Computed values

In-Ga-Zn oxide (amorphous, 1:3:2 metal atomic ratio), Ga atom (bonded to 4 O; 3.48 Å from the defect) at interstitial H (charge +1; as a hydroxyl; nearest metals Ga at 2.3 Å, Zn at 2.4 Å, Zn at 2.5 Å, Zn at 2.7 Å and Ga at 2.9 Å) | DFT-r2SCAN (remark: such values missed their lab check; a learned potential made the glass; includes a lasting rearrangement of the glass) | ⁷¹Ga NMR quadrupolar coupling parameter C_Q 15.5 MHz | EFG asymmetry parameter η 0.33